Crystal  System  Theory  Remark  Activation barrier (from the adsorbed state) [eV]  Transition-state energy (relative to the separated reactants) [eV]  Reverse barrier (from the adsorbed products) [eV]  Overall barrier (largest rise from any state to a later one, desorption included) [eV]
amorphous SiO$_2$ surface with 1.4 free OH/nm²  etch step (*O)3Si(OH) + HF(g) + HF(g) → (*O)3SiF + HF(g) + H2O(g) (HF replacing OH, with a second HF as the proton's relay), at the Si that starts bonded to O at 1.62, O at 1.64, O at 1.64 and O at 1.66 Å, whose 1.62 Å bond breaks, 1.45 nm² cell  HSE06-D3(BJ)//r²SCAN+rVV10 with a ωB97M-V cluster correction  r2SCAN+rVV10 missed its lab check on barriers; one patch of a glass that a learned potential made; one site of one small amorphous model; other bonds change too; the surface is metastable, as it has a lower form  0.71  -0.15  0.99  0.74